First-principles data

When Ir_Ni in FM Ni(111) (site depth 4.0 Å) is calculated with BEEF-vdW on rescaled rev-vdW-DF2 geometries (remark: the same calculation in rev-vdW-DF2 missed its lab check on pure metals), the substitution energy of Ir for Ni relative to solid Ir and ferromagnetic bulk Ni is 0.10 eV. We ran r2SCAN+rVV10//rev-vdW-DF2 on SiH adsorbed on F-precovered (17.7 nm⁻²) Si-terminated Mo3Si(110) (1.35 nm² cell) (remark: the same calculation in rev-vdW-DF2 missed its lab check on clean surfaces; the surface itself rearranges; the layer rearranges into a higher form than its reference, and a lower one may exist; an adsorbed state may be short-lived) and found that its energy of formation from SiH4(g) and H2(g) is 2.25 eV and its E_ads − E_ads(clean surface), positive if weaker is 2.95 eV. When a substitutional Sr impurity at the Hf site next to a vacancy on the O sublattice (SrHf–VO) in monoclinic hafnia (P2_1/c) (charge -1, spin 1/2, on the O site with 3 Hf at a mean 2.08 Å, about C1 symmetry, nucleus: Hf with 7 O at 2.03 to 2.25 Å, 3.52 Å from the atom with the most spin) is calculated with HSE06, the atomic spin population (Voronoi partitioning) is 0.006 electrons and the atomic d spin population ρ_d (PAW sphere) is 0.004 electrons. When the reaction O-H* + O-Zr(C5H5)(NMe2)2* → (O)2Zr(C5H5)(NMe2)* + HNMe2 (later ligand exchange; following O-H* + ZrCp(NMe2)3 → O-Zr(C5H5)(NMe2)2* + HNMe2; the grafted Zr is bonded to one O of the surface) on Si(100)-(2×1):OH,H (1 OH + 1 H per dimer, all OH on one side of the row) (1.18 nm² cell) is calculated with r2SCAN+rVV10 (remark: may be largely strain), the change in outward dipole moment per cell from the pre-reaction to the post-reaction surface (any gaseous product removed) is -0.04 e Å. When a Mg interstitial (Mg_i) in ZnO (zinc(II) oxide) (charge +2, no free-carrier scattering, 1e20 defects/cm³, averaged over directions) is calculated with r2SCAN + T-matrix and Boltzmann transport (remark: this method missed its lab check on dopants that give free carriers; the defect's scattering is probably a little low; rough, as an atom is too loosely held to be harmonic), the decrease in the lattice contribution to the thermal conductivity at room temperature is 45 % and the additional thermal resistivity at room temperature is 17 m K/kW. We ran r²SCAN on carbon trapped by the silicon vacancy in hexagonal NbSi2 (niobium disilicide) (P6_222) (C next to 3 Si) and found that its energy quantum of the softest of the three localised carbon vibrations with the host held fixed is 43 meV, its C vibrational energy ħω (middle of three modes, frozen host lattice) is 63 meV and its highest vibrational mode energy ħω of C (host atoms fixed) is 79 meV. When gaseous HfI4 (name: hafnium tetraiodide) is calculated with binary-encounter-Bethe (BEB) theory on G0W0 levels//ωB97X-D3(BJ) (remark: not checked against measurements), the electron collisional ionisation rate coefficient in a Maxwellian plasma with kT_e = 2 eV is 1.3e-15 m³/s, the electron collisional ionisation rate coefficient in a Maxwellian plasma with kT_e = 3 eV is 9.9e-15 m³/s, the electron collisional ionisation rate coefficient in a Maxwellian plasma with kT_e = 5 eV is 5.6e-14 m³/s and the electron collisional ionisation rate coefficient in a Maxwellian plasma with kT_e = 10 eV is 2.4e-13 m³/s. We ran rev-vdW-DF2 on the AbC AbC-stacked ZrSSe/SnSe2 heterobilayer with ZrSSe on top, ordered Se-Zr-S from the bottom (sites lettered from the bottom, anions in capitals, strained to a common lattice) (remark: not checked against measurements) and found that its dipole potential step (upper vacuum relative to lower vacuum) is 74.6 mV, its in-plane rigid-layer mode frequency is 17.6 cm-1 and its layer-breathing mode (LBM) frequency for rigid layers is 32.1 cm-1.